DFT results

[HSE06] TcLiO₄ (Cmcm, #63): calculated direct band gap = 4.801 eV, median energy of optical transitions = 8.508 eV
[rVV10] SiGeO₄ (P-3m1, #164): atomic volume = 10.5 A^3/atom
[optPBE-vdW] LiAgC2 (P-6m2): formation enthalpy = 0.23 eV/atom
[r2SCANh] CdGdAsO (P4/nmm, #129), -0.8% (001) biaxial strain: magnetization M = 1.75 μ_B/atom
[PET-MAD-S 1.6 (machine-learned potential)] In₂ZnMg (R-3m, #166): B0 = 46 GPa
[TM] Hf₄Zn₃MgN₈ (C2, #5) (remark: doubtful: it includes the strain energy of another functional's geometry): formation enthalpy = -1.00 eV/atom
[PET-OMat-S+D3(BJ) (machine-learned potential)] GaCu₂AsSe₄ (I-4, #82) (remark: without LO-TO splitting): maximum zone-center phonon frequency (no LO-TO splitting) = 230 cm⁻¹
[HSE06] Fr3HI2 (P-3m1): calculated VBM–CBM gap = 3.49 eV
[SCAN0] stannite SnCdCu₂S₄, [110] axis strained by +1%, remaining dimensions unchanged: calculated direct band gap = 1.988 eV; vs experimental value: unstrained SnCdCu2S4 (tetragonal, I-42m): band gap = 1.4 eV
[MACE-MPA-0 (machine-learned potential)] SnAlAgO₄ (I-4, #82): Voigt–Reuss–Hill shear modulus = 16.11 GPa, Hill-averaged Young's modulus = 43.00 GPa, elastic modulus C11 = 66.21 GPa, elastic modulus C12 = 25.54 GPa, elastic modulus C13 = 36.53 GPa, elastic modulus C33 = 61.06 GPa
[AM05] Sc₃LuC₃ (Cc, #9): calculated VBM–CBM gap = 0.28 eV
[SevenNet-0 (machine-learned potential)] AgY (Cmcm, #63): Voigt–Reuss–Hill shear modulus = 15.51 GPa, Hill-averaged Young's modulus = 43.12 GPa, ν_VRH = 0.390, polycrystalline longitudinal elastic wave velocity vl = 3.610 km/s, vt (polycrystal) = 1.535 km/s, θD from the mean sound velocity = 177.1 K
[r²SCAN] C₁₆H₁₆N₂O₄ (P-1, #2) (remark: doubtful): effective mass of electrons = 4.22 m_e
[PBEsol] Al₂Ga₃N₄Sb (Cm, #8), +1% (001) biaxial strain: atomic volume = 13.4 A^3/atom
[PET-OMat-S (machine-learned potential)] Ag2CuAl9 (C2/m) (remark: without LO-TO splitting): maximum zone-center phonon frequency (no LO-TO splitting) = 301 cm⁻¹
[MACE-MPA-0 (machine-learned potential)] CoMgK₂H₆ (P-3m1, #164): Voigt–Reuss–Hill shear modulus = 15.30 GPa, Hill-averaged Young's modulus = 38.81 GPa, elastic modulus C11 = 48.03 GPa, elastic modulus C12 = 18.64 GPa, elastic modulus C13 = 3.29 GPa, elastic modulus C33 = 113.7 GPa
[PBEsol] In₃NP₂ (P3m1, #156): atomic volume = 21.9 A^3/atom
[PBEsol] Al₃In₅Ba₂ (P-4m2, #115), under an applied pressure of 0.5 GPa: atomic volume = 26.3 A^3/atom
[CHGNet 0.3.0 (machine-learned potential)] Ba2SrRu3O9 (R-3m), at 1.5 GPa: atomic volume = 13.8 A^3/atom
[PBEsol] SrCuSb (P63/mmc): density of states within about 0.2 eV of the Fermi energy = 0.175 states/eV per atom
[PBEsol+DMFT] GaNi₂Ti (P4/mmm, #123): largest lasting magnetic moment of any d shell in the paramagnetic regime = 0.147 Bohr magnetons, largest unscreened (instantaneous) d-shell local moment = 1.604 Bohr magnetons, quasi-particle mass in units of the bare band mass = 1.282
[r2SCAN+rVV10] V₃TaTi₂C₄ (P-3m1, #164): magnetization M = 0.24 μ_B/atom
[PBEsol] Pt₂MnZr (I-4m2, #119), moments aligned in the same direction: calculated VBM–CBM gap = 0.00 eV
[r²SCAN] Mo2Ir (Cmcm) (remark: doubtful: it includes the strain energy of another functional's geometry): formation enthalpy = -0.06 eV/atom